First-principles data

hexagonal potassium magnesium carbonate [P6_3mc] was studied in r²SCAN+rVV10, where its D_calc equals 2.76 g/cm^3, its E_compound − E_competing phases equals 25 meV per atom and its cohesion energy equals 5.37 eV per atom. In the lab, K2Mg(CO3)2 (amorphous) shows a density of 2.39 g/cm³ (glass).
Within r2SCAN meta-GGA, monoclinic Cu3ScS3 [C2/m] is found to have a D_calc of 4.59 g/cm^3, an E_compound − E_competing phases of 42 meV per atom and a cohesion energy of 4.42 eV per atom.
tetragonal Ba3Sc4O9 [I4/mmm] was studied in r2SCAN meta-GGA, where its D_calc equals 4.99 g/cm^3, its E_compound − E_competing phases equals 35 meV per atom and its cohesion energy equals 6.47 eV per atom.
Within r2SCAN meta-GGA, rhombohedral MgFe2Cr3O8 [R-3m] is found to have a D_calc of 4.83 g/cm^3, an E_compound − E_competing phases of 6 meV per atom, a cohesion energy of 5.42 eV per atom and an electronic DOS g(EF) of 0.47 per eV per atom.
V2O5 [P4/nmm] was studied in r²SCAN+U, where its D_calc equals 3.32 g/cm^3. When V2O5 (orthorhombic, Pmmn) is measured, the density is 3.35 g/cm³.
cubic lithium barium hydride [Pm-3m] was studied in GGA-PBE, where its D_calc equals 3.82 g/cm^3, its E_compound − E_competing phases equals -54 meV per atom and its cohesion energy equals 2.59 eV per atom. Experimentally, it has a density of 3.756 g/cm³ (perovskite, X-ray powder diffraction).
Tc3P [I-4] was studied in r2SCAN meta-GGA, where its D_calc equals 10.01 g/cm^3, its E_compound − E_competing phases equals -21 meV per atom, its cohesion energy equals 5.92 eV per atom and its electronic DOS g(EF) equals 0.92 per eV per atom.
tetragonal calcium borohydride [I4/m] was studied in r2SCAN meta-GGA, where its D_calc equals 1.12 g/cm^3 and its cohesion energy equals 3.34 eV per atom. In the lab, Ca(BH4)2 (phase not stated) shows a density of 1.069 g/cm³.